Simulation summary

Task: estimate the DFT (r2SCAN) result for an O atom (neighbours Ga at 1.83 Å (which has 4 O), Ga at 1.88 Å (4 O), Zn at 2.07 Å (5 O); 3.77 Å from the defect) at an O vacancy (charge 0; the missing O was bonded to 1 In, 2 Ga and 1 Zn; nearest metals Zn at 1.5 Å, Ga at 1.7 Å, Ga at 2.3 Å, In at 2.4 Å and Ga at 3.7 Å) in reduced-density amorphous InGaZnO$_4$ (ρ = 5.53 g cm⁻³) (remark: not checked against measurements; a learned potential made the glass; with the core hole its sign may differ).
Answer: initial-state O 1s binding-energy shift (relative to its element's mean in the defect-free film) 0.09 eV and initial-state O 1s binding-energy shift (relative to the same atom without the defect) -0.71 eV